With DFT (r2SCAN), we obtain for a Zn atom (bonded to 4 O; 3.91 Å from the defect) at interstitial H (charge -1; as H on metal; nearest metals Zn at 1.6 Å, In at 1.9 Å, Zn at 2.4 Å, Zn at 2.5 Å and Ga at 2.9 Å) in amorphous In-Ga-Zn-O (In:Ga:Zn = 2:1:3) (remark: not checked against measurements; a learned potential made the glass; usually not the lowest form at this charge; without the cell's charged background, about 0.2 eV higher per unit of positive charge; with the core hole its sign may differ) an initial-state ΔBE(Zn 1s) vs. the Zn mean in the defect-free film of 0.37 eV and an initial-state Zn 1s core-level binding energy shift relative to the same atom in the defect-free structure of 0.11 eV.
Calculations on one Cl<sub>2</sub> molecule on an unsupported monolayer of h-BN perforated by an 16-atom pore with the four-ring pyrene geometry and 10 singly H-capped rim atoms (side-asymmetric relaxed defect, upper side defined by convention) with RPBE-D3(0) on r2SCAN+rVV10 geometries (remark: r2SCAN+rVV10 missed its lab check on the few such cases measured; the molecule can also react with the sheet) yield an adsorption energy (in its physisorption well on the way in from above, negative if bound) of -0.292 eV.
With r2SCAN+rVV10, we obtain for a shorted capacitor of tetragonal (P4mm) PbZr0.5Ti0.5O3 (001) between VN(001) electrodes (17 cation planes thick, ending in (Zr,Ti)O2, ordered alloy, rock-salt VN strained to fit the film, abrupt single-domain model, planes counted from the interface that the polarization points away from) (remark: not checked against measurements) a mean Bader charge per cation in cation plane 7 of 2.46 e, a mean Bader charge per cation in cation plane 8 of 1.40 e, a mean Bader charge per cation in cation plane 9 of 2.46 e, a mean Bader charge per cation in cation plane 10 of 1.40 e, a mean Bader charge per cation in cation plane 11 of 2.46 e and a mean Bader charge per cation in cation plane 12 of 1.40 e.
Calculations on one adsorbed Ge atom on an Pd(100) substrate with DFT-PBEsol yield a minimum adatom–Pd distance at the TS of the lowest-barrier hop of 2.30 Å, an elevation above the unadsorbed surface's outermost atom at the activated state of the easiest hop of 1.81 Å, a Bader charge at the saddle point of the lowest-barrier hop of 0.55 e and a Hirshfeld spin moment (absolute value) of the diffusing adatom at the top of the lowest hopping barrier of 0.00 μ_B.
With rev-vdW-DF2, we obtain for H<sub>2</sub> adsorbed on (110)-oriented, Al/Ir-terminated IrAl after prior adsorption of 7.8 Cl atoms per nm² (A = 1.02 nm²) a H–H bond distance in the adsorbate of 0.75 Å.
With rev-vdW-DF2, we obtain for WF<sub>6</sub>(ads) on Si-terminated t-WSi<sub>2</sub>(112) (I precoverage = 4.8 nm⁻²) (A = 1.24 nm²) a maximum W–F bond distance in the adsorbate of 1.86 Å.
Calculations on polar orthorhombic (Pca21) HfO<sub>2</sub> with La on 6.25% of the cation sites and compensating vacancies on 1.56% of the O sites (ε = +1% (biaxial), (111) film, Hf<sub>30</sub>La<sub>2</sub>O<sub>63</sub> SQS supercell, uniform P reversal, spacer and polar layers trading places) with r2SCAN+rVV10 (remark: not checked against measurements) yield a barrier height for polarization switching of 77.3 meV per formula unit, an energy of the switched state referenced to the as-built state, dopants staying on the same sites of 25.8 meV per formula unit, a ferroelectric polarization P<sub>s</sub> along c, half of the total reversal 2P_s of 43.8 μC/cm² and a P<sub>s</sub> (⊥ film plane) of 25.2 μC/cm².
With DFT (r2SCAN), we obtain for boron-site palladium (Pd<sub>B</sub>) in Al<sub>7</sub>BN<sub>8</sub> [Cm, no. 8] (alloy with ordered site occupancies) (remark: the spin is unsure) a number of unpaired electrons in the +2 charge state of 1, a number of unpaired electrons in the +1 charge state of 2, a number of unpaired electrons in the -2 charge state of 1, a number of unpaired electrons in the -3 charge state of 0.0, a local magnetic moment on the Pd atom in charge state +2, within its PAW sphere of 0.38 μ_B and a local magnetic moment on the Pd atom in charge state +1, within its PAW sphere of 0.79 μ_B.
With ωB97X-D3(BJ), we obtain for the post-reaction complex of the ligand exchange W(CH<sub>3</sub>)<sub>6</sub> + AlH<sub>3</sub> → WH(CH<sub>3</sub>)<sub>5</sub> + AlH<sub>2</sub>(CH<sub>3</sub>) in the gas phase (singlet spin state) an Al-C bond distance (bond that forms during the reaction) of 1.96 Å and a bond order (Mayer) of the Al–C bond formed on going from reactants to products of 1.09.
With ωB97M-V//r2SCAN+rVV10, we obtain for the reaction O-H* + SiH2(NEt2)2 → O-SiH2(NEt2)* + HNEt2 (first ligand exchange) on chlorinated α-Al<sub>2</sub>O<sub>3</sub> (0001) surface with 5.1 terminal Cl and 5.1 bridging OH groups per square nanometre (surface supercell of 1.37 nm²) (remark: r2SCAN+rVV10 missed its lab check on barriers) a reaction barrier, largest energy increase from a minimum to a saddle of 2.27 eV, an E<sub>TS</sub> − E(separated reactants) of 0.29 eV and a ΔE‡_rev (referenced to an intermediate) of 2.44 eV.
With HSE06 ΔSCF on r2SCAN+rVV10 geometries, we obtain for an Al atom (in C4H10Al; bonded to 2 C, and to 2 O of the surface) of the adsorbed product of the step O-H* + AlEt3 → O-AlEt2* + C2H6 on hydroxylated hexagonal La<sub>2</sub>O<sub>3</sub>(0001) (10.0 OH/nm²) (0.83 nm⁻² coverage) (remark: its lab check passed, but had no case like this; one of several forms of this termination; the surface is metastable, as it has a lower form; its calibration, in a metal, may not carry over; the product may have lower forms; a little less sure, as it converged slowly) an Al 2p3/2 binding energy (referenced to the vacuum level of the adsorbate-free surface, calibrated to one measured line) of 76.20 eV.
Calculations on an ordered alloy with Pt on 1 of 16 W sites in W [Im-3m] (neutral W15Pt cell of symmetry Pm-3m, in tension along [100], other stresses relaxed) with DFT (r2SCAN) yield an ε<sub>trans</sub> (⊥ load, ⊥ [010]) at ε<sub>axial</sub> = +1% of -0.3 %, an ε<sub>trans</sub> (⊥ load, ⊥ [010]) at ε<sub>axial</sub> = +2.5% of -0.8 %, an ε<sub>trans</sub> (⊥ load, ⊥ [010]) at ε<sub>axial</sub> = +5% of -1.5 %, an ε<sub>trans</sub> (⊥ load, ⊥ [010]) at ε<sub>axial</sub> = +7.5% of -2.3 %, an ε<sub>trans</sub> (⊥ load, ⊥ [010]) at ε<sub>axial</sub> = +10% of -3.2 % and an ε<sub>trans</sub> (⊥ load, ⊥ [010]) at ε<sub>axial</sub> = +12.5% of -4.1 %.
With ωB97M-V/SMD//B3LYP-D4, we obtain for the first intermediate in the aqueous cleavage of the Si-O bond of SiF3-OTi(OH)3 (a cluster model of a silicate of Ti) by water (3 further explicit waters, in pure water, associative path; at this point: adduct) a Wiberg index of the scissile Si–O bond to the leaving group of 0.69, an IAO net charge q(Si) of the central atom of 1.99 e and an IAO charge on the leaving O of -0.83 e.
With RPBE//rev-vdW-DF2, we obtain for the reaction Rh(acac)(CO)2* → Rh(CH3C(O)CHC(CH2)O)(CO)2* + H* on Rh(211) precovered with 11.2 H per nm² (1.78 nm² cell, acac: acetylacetonate) (remark: the barrier may be too high, as the path starts above the reactants' lowest state) an activation energy from the adsorbed reactant of 1.09 eV, a TS energy vs. gas-phase reactant of 0.74 eV and a coverage-induced shift of the transition-state energy from its clean-surface value, both relative to the gas phase of 1.59 eV.
With optB88-vdW//rev-vdW-DF2, we obtain for the reaction HfCp(NH)Cl2* → Hf(HCl)CpNCl* on Hf/N-terminated HfN(100) (remark: the same calculation in rev-vdW-DF2 missed its lab check; no saddle, and the path may rise further) an E<sub>a</sub> along the proposed path (from the adsorbed reactant) of 3.19 eV.
With HSE06 on r2SCAN geometries, we obtain for a Ga atom (bonded to 4 O; 3.33 Å from the defect) at an O vacancy holding one H (charge +1; as H on metal; the missing O was bonded to 2 Ga and 1 Zn; nearest metals Zn at 1.6 Å, Ga at 1.7 Å, Ga at 3.1 Å, Ga at 3.1 Å and Ga at 3.3 Å) in amorphous In-Ga-Zn-O (In:Ga:Zn = 1:4:1) (remark: such values missed their lab check; a learned potential made the glass) a ⁷¹Ga quadrupole coupling constant (C_Q) of -26.6 MHz.
Calculations on the reaction O-H* + Ge(OMe)4 → O-Ge(OMe)3* + MeOH (first ligand exchange) on α-cristobalite SiO2(101) with 4.9 single silanols per nm² (1.63 nm² cell) with transition-state theory on r2SCAN+rVV10 (remark: this method missed its lab check on barriers) yield a log10 of the rate constant (s⁻¹) for reaction from the adsorbed state at 100 °C of 2.4, a log10 of the rate constant (s⁻¹) for reaction from the adsorbed state at 200 °C of 4.4, a log10 of the rate constant (s⁻¹) for reaction from the adsorbed state at 300 °C of 5.7 and a log10 of the rate constant (s⁻¹) for reaction from the adsorbed state at 400 °C of 6.6.
With transition-state theory with Eckart tunneling on ωB97M-V//ωB97X-D3(BJ), we obtain for the gas-phase reaction SiCl(CH<sub>3</sub>)<sub>2</sub>(OCH<sub>3</sub>) + CH<sub>3</sub>OH → SiCl(CH<sub>3</sub>)(OCH<sub>3</sub>)<sub>2</sub> + CH<sub>4</sub> (remark: this method missed its lab check on rates) a high-pressure-limit log₁₀(reaction efficiency per collision) at 100 °C of -27.5, a high-pressure-limit log₁₀(reaction efficiency per collision) at 200 °C of -23.1, a high-pressure-limit log₁₀(reaction efficiency per collision) at 300 °C of -20.1 and a high-pressure-limit log₁₀(reaction efficiency per collision) at 400 °C of -18.0.
With LAK on r2SCAN geometries, we obtain for In<sub>2</sub>O<sub>3</sub> (Ia-3) doped with rhenium to 9.5×10²⁰ cm⁻³ (3.12% of the indium sites) (periodic supercell, dopant charge state q = 0, site next to 6 O, undoped r2SCAN cell parameters, site point group -3, SOC not included) (remark: not checked against measurements) a Re contribution to the conduction band minimum of 2.1 % and an exchange splitting of the conduction band minimum (minority minus majority spin) of 0.002 eV.
Calculations on the CsCl-type NiAl Σ3 (111)[1-10] symmetric tilt boundary with Co replacing Ni (with 1.76 solute atoms per square nanometre) with DFT (LDA) (remark: the functionals differ on the solute's moment) yield a Co impurity moment of 0.00 μ_B.
Calculations on the aqueous cleavage of the B-O bond of B(OH)2-OPO(OH)2 (a cluster model of borophosphosilicate glass) by H3PO4 (extra explicit waters: 3, etchant: 1 M, mechanism: associative) with LC-ωPBE-D3(BJ)/SMD//B3LYP-D4 (remark: this method missed its lab check; the change with temperature is unreliable; a lower path may exist) yield a log10(k<sub>Eyring</sub>/s⁻¹) per bond at 80 °C with 1 mol/L etchant of 8.8 and a log10(k<sub>Eyring</sub>/s⁻¹) per bond at 160 °C with 1 mol/L etchant of 7.5.
With rev-vdW-DF2, we obtain for the reaction Ir(MeCp)* → Ir* + (MeCp)* on Ir(100) (remark: this method missed its lab check) an activation energy from the adsorbed reactant of 1.47 eV.
With RPBE-D3//r2SCAN+rVV10, we obtain for Zr(NEtMe)4 adsorbed on GaN(0001), with OH on three in four of the top Ga atoms and H2O on the rest (molecular adsorption, coverage 0.95 nm⁻²) (remark: not checked against measurements; the slab has an unscreened polarization field; the surface is metastable, as it has a lower form; at best metastable, as a reacted form is lower in r2SCAN+rVV10) an E<sub>ad</sub> (negative values indicate attraction to the surface) of -0.77 eV.
Calculations on substitutional Ge on an Ga site near the amorphous Al<sub>2</sub>O<sub>3</sub>/amorphous InGaZnO<sub>4</sub> interface (z = 0.2 Å into a-InGaZnO<sub>4</sub> (z = 0 at interface 2), bonding neighbors: 5 O) with HISS (remark: one site in one model; shallow levels aren't counted) yield a stable charge state q for any E<sub>F</sub> in the a-InGaZnO<sub>4</sub> gap of 1 e.
With hybrid DFT (HSE06), we obtain for an Si₂=N• dangling bond with added H near the polar-face Si<sub>3</sub>N<sub>4</sub>/GaN interface (amorphous Si<sub>3</sub>N<sub>4</sub> on GaN(0001) (Ga face), interface no. 1, 3.3 Å from the interface into the Si<sub>3</sub>N<sub>4</sub>) (remark: one site in one model; shallow levels aren't counted; a lower structure may be missing; a form with H as a separate proton is probably lower) a stable charge state q for E<sub>F</sub> anywhere in the GaN band gap of 0.00 e.
Calculations on a lone Se atom on free-standing graphene missing two adjacent carbon atoms (activated complex for permeation) with r2SCAN+rVV10 (remark: bonds of the sheet break open) yield a guest harmonic frequency ω (highest mode, sheet held rigid) of 376 cm⁻¹ and a 2nd highest guest harmonic frequency in the rigid-sheet approximation of 341 cm⁻¹.
With r2SCAN on r2SCAN+rVV10 geometries, we obtain for a C atom (bonded to 3 H and Al; C-Al 1.96 Å) of intact adsorbed AlMe2Cl on NH<sub>2</sub>/NH-terminated β-Si<sub>3</sub>N<sub>4</sub>(10-10) with 4.5 NH<sub>2</sub> nm⁻² and 4.5 NH nm⁻² (0.76 nm⁻² coverage) a ground-state q<sub>Bader</sub>(C) of -0.73 e, an atoms-in-molecules (AIM) charge on C with the core vacancy present and its charge counted of -1.34 e and an increase in the adsorbate's Bader electron population with the core hole (an overestimate of the charge transfer) of 0.08.
With r2SCAN with half a core hole, we obtain for an O atom (neighbours Ga at 1.85 Å (which has 4 O), Ga at 1.98 Å (5 O), In at 2.13 Å (5 O); 3.13 Å from the defect) at an O vacancy (charge 0; the missing O was bonded to 4 In; nearest metals In at 1.9 Å, In at 2.1 Å, In at 2.2 Å, Ga at 3.3 Å and In at 3.6 Å) in amorphous indium gallium oxide with an atomic In:Ga ratio of 1:2 (broadened by 1 eV, energy scale aligned to the experimental peak of ZnO) (remark: not checked against measurements; a learned potential made the glass) a X-ray absorption cross-section σ at O K-edge peak 1 of 3 of 0.91 Mb, an absolute height of the 2nd of 3 peaks in the oxygen K-edge absorption spectrum of 1.16 Mb and an O K-edge absorption cross section at the 3rd of 3 peaks of 0.61 Mb.
Calculations on an oxygen vacancy neighboring yttrium-site aluminum (V<sub>O</sub>–Al<sub>Y</sub>) in cubic yttrium(III) oxide (charge -1, spin 1/2, on the Y site with 6 O at a mean 2.28 Å, about C1 symmetry, nucleus: Al with 2 O at 1.80 to 1.81 Å, part of the defect, 3.31 Å from the atom with the most spin) with r2SCAN on HSE06 geometries yield an e²qQ/h of ²⁷Al of 19.5 MHz and a N↑ − N↓ in the atom's Voronoi cell of 0.103 electrons.
With rev-vdW-DF2//r2SCAN+rVV10, we obtain for the ligand transfer F* + TiCl4 → Cl* + TiFCl3, which hands Cl to the added Al atom (originally bonded to 5 F; already with 1 Cl in place of as many F) on α-AlF<sub>3</sub>(01-12) with one extra AlF<sub>3</sub> formula unit (cell area 1.92 nm²) (remark: r2SCAN+rVV10 missed its lab check on barriers; a higher saddle may lie on the way; a lower path may exist; the barrier may be largely the molecule's release from another site) an activation energy E<sub>a</sub>, referenced to the adsorbed state of 1.48 eV, an E<sub>TS</sub> − E<sub>separated</sub> reactants of 0.22 eV, a backward barrier from the adsorbed product state of 1.44 eV and an E<sub>a</sub>,overall (largest rise from any state to a later one, incl. desorption) of 1.56 eV.
Calculations on C on O's site next to C on O's site in HfO2 [Pca21] (charge -1, at a 4-fold site of O, C1 symmetry, local vibrational mode: the highest of 2, mainly a stretch of C-C) with DFT (r2SCAN) yield a kinetic energy distribution (KED) fraction for one of the two C atoms in the defect of 0.50 and a fraction of the mode's kinetic energy on the other of the two defect C atoms of 0.50.
With DFT (r2SCAN), we obtain for an In atom (bonded to 4 O; 3.52 Å from the defect) at interstitial H (charge +1; as a hydroxyl; nearest metals Ga at 2.4 Å, Ga at 2.7 Å, Ga at 2.7 Å, Ga at 3.4 Å and In at 3.5 Å) in amorphous In-Ga-Zn-O (In:Ga:Zn = 2:3:1) (remark: not checked against measurements; a learned potential made the glass; without the cell's charged background, about 0.2 eV higher per unit of positive charge; with the core hole its sign may differ) an initial-state ΔBE(In 1s) vs. the In mean in the defect-free film of 0.27 eV and an initial-state In 1s core-level binding energy shift relative to the same atom in the defect-free structure of 0.09 eV.